Simulation summary

Formula  System  Functional  Remark  Result
substrate-free HfO2 film 6 cation layers thick, cut parallel to the (001) plane of the monoclinic P21/c crystal  with 1 × (O replaced by 2 F) on each face per 26 Å² cell  r2SCAN+rVV10  not checked against measurements  surface energy σ (mean of both faces, relative to the crystal and free HF and H2O at 0 K) 0.18 J/m2; relative energy (references: monoclinic P21/c bulk, free HF and free H2O, 0 K) 50.3 meV per cation; E(products) − E(reactants) per O replaced by 2 F when the clean slab reacts with HF and liberates H2O -3.044 eV; absolute electrostatic potential energy difference between the vacuum regions on either side of the slab 0.00 eV; ionisation potential shift relative to the clean slab (measured from the bulk valence band maximum, averaged over the two faces) -0.09 eV
substrate-free Hf0.5Zr0.5O2 film 6 cation layers thick, cut parallel to the (100) plane of the monoclinic P21/c crystal  Hf and Zr in alternate planes, in-plane lattice relaxed, with areas as cut, bare  PBEsol on r2SCAN+rVV10 geometries  not checked against measurements  surface energy σ (mean of both faces) 1.69 J/m2; relative energy ΔE referenced to monoclinic P21/c bulk 483.4 meV per cation; absolute electrostatic potential energy difference between the vacuum regions on either side of the slab 0.00 eV
a free-standing (100) film of 6 cation layers cut from monoclinic (P21/c) ZrO2  with 4 H2O taken up on each face per 28 Å² cell  r2SCAN+rVV10  this method missed its lab check  surface energy σ (mean of both faces, relative to the crystal and free H2O at 0 K) -0.95 J/m2; E_ads per H2O on the clean slab (negative if exothermic) -1.255 eV